| Crystal | Symmetry | Case | Functional | Remark | Result |
|---|---|---|---|---|---|
| gaseous In(SiH3)⁺ | - | doublet, cation of: (silyl)indium | ωB97X-D3(BJ) | - | In partial atomic charge (Hirshfeld) 0.72 e; silyl Hirshfeld charge 0.28 e; Hirshfeld spin population ρ_spin(In) 0.51; sum of Hirshfeld atomic spin populations over the silyl ligand 0.49 |
| reduced-density amorphous InGaZnO4 (ρ = 4.75 g cm⁻³) | - | Zn atom (bonded to 4 O; 2.88 Å from the defect) at interstitial H (charge -1; as H on metal; nearest metals Zn at 1.7 Å, In at 2.1 Å, Zn at 2.9 Å, In at 2.9 Å and Ga at 3.3 Å) | r²SCAN | not checked against measurements; a learned potential made the glass; usually not the lowest form at this charge; without the cell's charged background, about 0.2 eV higher per unit of positive charge; with the core hole its sign may differ | Zn 1s binding energy shift without final-state effects, relative to the Zn average in the defect-free film -0.12 eV; Zn 1s binding energy shift without final-state effects, relative to the same atom in the absence of the defect -0.20 eV |
| H2O2 on fluorinated m-HfO2(-111), surface F density 18.3 × 10¹⁴ cm⁻² | - | coverage 0.76 per nm², intact | r2SCAN+rVV10 | not checked against measurements; the surface is metastable, as it has a lower form; a bond of the surface opens | ΔE_ads (negative means binding) -1.12 eV |
| the aqueous cleavage of the Al-N bond of Al(OH)2(H2O)-NHAl(OH)2(H2O) (a cluster model of AlN) by NH2OH (by its O) | - | 3 further explicit waters, etchant at 1 mol/L, a path on which the metal first binds the new group | ωB97M-V/SMD//B3LYP-D4 | this method missed its lab check; includes the metal's uptake of water; the metal may hold too few waters; forms with a further bridge, which can be much lower, were left out | free energy of the pre-reaction complex with respect to the isolated reactants at 25 °C -16.2 kJ/mol; ΔG_TS1 referenced to the separate reactants (Al–O bond making and H transfer, T = 25 °C) 26.3 kJ/mol; ΔG of the intermediate vs. separated reactants (bond intact, new ligand other than H2O on the metal, 25 °C) -9.9 kJ/mol; G(TS2) − G(separated reactants) for the Al–N bond-breaking step at 25 °C 39.4 kJ/mol; G(product complex) − G(separated reactants) at 25 °C -51.8 kJ/mol |
| CH3O adlayer on Mo/Si-terminated t-MoSi2(110) | - | 1.25 nm² cell | optB88-vdW//rev-vdW-DF2 | not checked against measurements; the surface itself rearranges; may be far too high, as forms that rebuild the surface were set aside | average formation energy per adsorbate at a coverage of 12.0 nm⁻², relative to gas-phase CH4, H2O and H2 0.82 eV |
| W | Pm-3n, No. 223 | H_i, most stable site, H next to 4 W | r²SCAN | - | d_min(H-W) 1.88 angstrom; H offset from the nearest ideal W position 1.82 angstrom |
| Ta(CH3O)3* → Ta(CH3O)2* + CH3O* on Al-terminated Al3Ta(110) | - | - | optB88-vdW//rev-vdW-DF2 | this method puts whole depositions too far uphill | surface reaction energy ΔE, each adsorbate in its own cell 0.38 eV |
| SiH3N(CH3)2* → SiH2N(CH3)2* + H* on the Si-terminated tetragonal WSi2(112) surface | - | - | r2SCAN+rVV10//rev-vdW-DF2 | not checked against measurements | surface reaction energy ΔE, each adsorbate in its own cell -1.20 eV |